Simulation summary

- RuO₅P (space group C2/c, monoclinic): r2SCAN meta-GGA ΔH_f -1.7 eV/atom
- Ni₂Ba₃LiN₃ (space group Cccm, orthorhombic): r2SCAN meta-GGA (remark: the magnetic order is undecided) magnetic moment per atom 0.2 Bohr magnetons per atom
- Fe₅SrP₃ (space group Cmcm, orthorhombic), (001) face: r2SCAN meta-GGA surface energy γ 1.3 J m-2
- CsAu (space group Cmcm), no spin: r2SCAN meta-GGA ΔH_f -0.4 eV/atom
- Ni3InP5 (space group P21): r²SCAN+rVV10 ΔH_f -0.3 eV/atom
- PbNi6O8 (space group Fm-3m): r²SCAN+U maximum local moment m_max 1.68 μ_B, saturation magnetization 0.00 T, energy of the lowest non-ferromagnetic order relative to the ferromagnetic state -98 meV per magnetic atom
- Ta₂O₅ (space group I4₁/amd, tetragonal): r²SCAN+rVV10 V_avg (vs. Li, lower cutoff 0.05 V) 0.82 V, specific capacity for lithium down to 0.05 V 607 mAh/g, relative volume change upon reaction with lithium down to 0.05 V 61 %
- Ga₃In₂Cu₅S₁₀ (space group I4̄, tetragonal), light: 638, lifetime: 1, gap: HSE06, bands: semilocal: a photovoltaic cell's simulation (drift-diffusion, with HSE06's gap and AMSET on r²SCAN's bands) power conversion efficiency under 638 nm laser illumination 53.6 %, open-circuit voltage (V_OC) at a laser wavelength of 638 nm 1.28 V, I_sc per watt of incident laser power at 638 nm 510 mA/W, fill factor under 638 nm laser illumination 82 %